Calculated properties

We ran r2SCAN+rVV10 on CsRbPuCl4 [I4mm] and found that its d$_{NN}$(Pu–Cl) is 2.76 Å, its d$_{NN}$(Rb–Cl) is 3.24 Å and its d$_{NN}$(Cs–Cl) is 3.30 Å.
We ran r2SCAN+U on UAcCe$_{2}$O$_{8}$ [Pmmm, #47] and found that its d$_{NN}$(U–O) is 2.19 Å, its d$_{NN}$(Ce–O) is 2.32 Å and its d$_{NN}$(Ac–O) is 2.51 Å.
When CsCmMo$_{2}$O$_{8}$ [Pccm, #49] is calculated with r2SCAN, the d$_{NN}$(Mo–O) is 1.72 Å, the closest curium–oxygen separation is 2.37 Å and the d$_{NN}$(Cs–O) is 3.13 Å.
When PaHSeCl [R3m, #160] is calculated with r2SCAN+rVV10, the d$_{NN}$(Pa–H) is 2.25 Å, the d$_{NN}$(H–Cl) is 2.82 Å and the d$_{NN}$(Pa–Se) is 2.85 Å.
When C12H6CdF2N2O4 [C2/c] is calculated with r2SCAN+rVV10, the d$_{NN}$(C–H) is 1.08 Å, the d$_{NN}$(C–O) is 1.25 Å, the d$_{NN}$(C–F) is 1.34 Å, the d$_{NN}$(C–N) is 1.34 Å, the NN C–C separation is 1.38 Å and the d$_{NN}$(Cd–O) is 2.27 Å.
We ran r2SCAN on AuCuSi [F-43m, #216] and found that its d$_{NN}$(Au–Si) is 2.49 Å and its d$_{NN}$(Cu–Si) is 2.49 Å.
We ran r2SCAN+rVV10 on C$_{18}$H$_{11}$F$_{5}$ [P-1, #2] and found that its d$_{NN}$(C–H) is 1.08 Å, its d$_{NN}$(C–F) is 1.33 Å and its NN C–C separation is 1.36 Å.
We ran r2SCAN on Mg3MnPd12 [P4/mmm] and found that its d$_{NN}$(Mn–Pd) is 2.75 Å, its NN Pd–Pd separation is 2.75 Å and its d$_{NN}$(Mg–Pd) is 2.77 Å.
We ran r2SCAN on BaFe3As3 [P21/m] and found that its d$_{NN}$(Fe–As) is 2.34 Å, its NN Fe–Fe separation is 2.47 Å and its d$_{NN}$(Ba–As) is 3.38 Å.
When Al$_{3}$PdLa [Pnma, #62] is calculated with r2SCAN, the d$_{NN}$(Pd–Al) is 2.43 Å and the d$_{NN}$(La–Al) is 3.17 Å.
We ran r2SCAN on In$_{2}$CuTi [P4/mmm, #123] and found that its d$_{NN}$(Cu–In) is 2.90 Å and its d$_{NN}$(Ti–In) is 2.90 Å.
When Ba9SrCa2 [P4/mmm] is calculated with r2SCAN, the NN Ba–Ba separation is 4.30 Å, the d$_{NN}$(Ba–Ca) is 4.30 Å and the d$_{NN}$(Ba–Sr) is 4.37 Å.
We ran r2SCAN+rVV10 on NaRbTe [P4/nmm, #129] and found that its d$_{NN}$(Na–Te) is 3.12 Å and its d$_{NN}$(Rb–Te) is 3.67 Å.
We ran r2SCAN on TlRuSbO6 [P312] and found that its d$_{NN}$(Ru–O) is 1.98 Å, its d$_{NN}$(Sb–O) is 2.00 Å and its d$_{NN}$(Tl–O) is 2.32 Å.
When AgHoBaSe$_{2}$S [Cmcm, #63] is calculated with r2SCAN+rVV10, the d$_{NN}$(Ag–S) is 2.53 Å, the d$_{NN}$(Ag–Se) is 2.60 Å, the d$_{NN}$(Ho–S) is 2.79 Å and the d$_{NN}$(Ba–S) is 3.15 Å.
We ran r2SCAN on AuMg$_{2}$Li$_{3}$O$_{6}$ [C2/m, #12] and found that its d$_{NN}$(Au–O) is 2.01 Å, its d$_{NN}$(Li–O) is 2.08 Å and its d$_{NN}$(Mg–O) is 2.08 Å.